Computed values

With DFT-r2SCAN, we obtain for Pt5Sn4Zr4 [#215] a magnetic moment of 0.0 μB per atom. With DFT-r2SCAN, we obtain for Y3RuO7 [C2221] a magnetic moment of 0.0 μB per atom. Calculations on Nb2O5 [#119] with DFT-r2SCAN yield a magnetic moment of 0.0 μB per atom. Calculations on B4C17Ti14W4 [#166] with DFT-PBEsol yield a magnetic moment of 0.0 μB per atom. Calculations on C9Ge2Mg4Mo6Ta6 [#12] with r2SCAN-L yield a magnetic moment of 0.0 μB per atom. Calculations on LiMn3Nb8O16 [#3] with DFT-r2SCAN (remark: the magnetic order is undecided) yield a magnetic moment of 0.5 μB per atom. With vdW-DF-cx, we obtain for Al2O7Pb4 [#147] a magnetic moment of 0.0 μB per atom. With r2SCAN+U, we obtain for CuO4VZn [#74] (remark: the magnetic order is undecided) a magnetic moment of 0.0 μB per atom. With DFT-r2SCAN, we obtain for Ti3TaAl2 [P-6m2] a magnetic moment of 0.0 μB per atom. With DFT-r2SCAN, we obtain for KW5ReAsTe7 [P1] a magnetic moment of 0.0 μB per atom. Calculations on BaBPO5 [P3221] with r2SCAN+rVV10 yield a magnetic moment of 0.0 μB per atom. With r2SCAN+U, we obtain for Ba4Mn4MoO28P7 [#1] (remark: the magnetic order is undecided) a magnetic moment of 0.0 μB per atom.